Calculations on Ag3Mg (space group Pmmn) with DFT-LDA yield a density of states within about 0.2 eV of the Fermi level of 0.272 states/eV per atom.

With MGGAC, we obtain for Heusler InFeCo2 (space group Fm-3m) a density of states within about 0.2 eV of the Fermi level of 0.785 states/eV per atom, a mean Fermi velocity of 3.331 10⁵ m/s, a spin polarisation near the Fermi level of -57.47 % and a largest spin moment on one atom of 3.071 μB.

Calculations on SnMgLi2 (space group F-43m) with DFT (PBEsol) yield a density of states within about 0.2 eV of the Fermi level of 0.079 states/eV per atom, a shear modulus (Hill average) of 26.81 GPa, a Young's modulus (Hill average) of 65.20 GPa, an elastic constant C11 of 52.75 GPa, an elastic constant C12 of 31.04 GPa and an elastic constant C44 of 48.29 GPa.

Calculations on Co5Al (space group P-62m) (+1% biaxial strain in the (0001) plane) with DFT (PBEsol) yield a density of states within about 0.2 eV of the Fermi level of 1.257 states/eV per atom, a spin polarisation near the Fermi level of -62.51 %, a largest spin moment on one atom of 1.405 μB, a magnetocrystalline anisotropy (positive for an easy axis) of 0.020 meV/atom, a magnetocrystalline anisotropy per volume (positive for an easy axis) of 0.297 MJ/m³ and an orbital moment of the most magnetic element of 0.071 μB.

Calculations on HfNbCoSi2 (space group C2/m) (+3% biaxial strain in the (010) plane) with DFT (PBEsol) yield a density of states within about 0.2 eV of the Fermi level of 0.623 states/eV per atom, an energy relative to the unstrained cell of 22.65 meV/atom and a mean in-plane stress, positive in tension of 7.891 GPa.

Calculations on Pd2Pb (space group P63/mmc) (-2% biaxial strain in the (0001) plane) with r2SCAN meta-GGA (remark: doubtful: the average over energy may be far from the value at the Fermi level itself, and can even change the other way) yield a density of states within about 0.2 eV of the Fermi level of 0.475 states/eV per atom.

Calculations on Ni3TiSiGe (space group P-6m2) with DFT-LDA yield a density of states within about 0.2 eV of the Fermi level of 0.717 states/eV per atom.

Calculations on Ti4GaSn (space group P-6m2) (+1% biaxial strain in the (0001) plane) with SCAN yield a density of states within about 0.2 eV of the Fermi level of 0.966 states/eV per atom.

With revTPSS, we obtain for Hf3TaSn2 (space group P-3m1) a density of states within about 0.2 eV of the Fermi level of 0.514 states/eV per atom.

Calculations on Ni2PdSn2 (space group P3m1) (+1.5% biaxial strain in the (0001) plane, other dimensions held) with r2SCAN meta-GGA yield a density of states within about 0.2 eV of the Fermi level of 0.445 states/eV per atom, an energy relative to the unstrained cell of 7.392 meV/atom and a mean in-plane stress, positive in tension of 4.813 GPa.

With DFT (PBEsol), we obtain for Co2LiSbSe4 (space group I-42m) (-1.5% biaxial strain in the (001) plane) a density of states within about 0.2 eV of the Fermi level of 0.817 states/eV per atom, an energy relative to the unstrained cell of 1.167 meV/atom and a mean in-plane stress, positive in tension of -0.580 GPa.

Calculations on ordered CoGe0.5Si0.5 (space group Pmma) (on the lattice of Pt2GeSi) with r2SCAN meta-GGA yield a density of states within about 0.2 eV of the Fermi level of 0.415 states/eV per atom, a spin polarisation near the Fermi level of 8.65 % and a largest spin moment on one atom of 1.229 μB.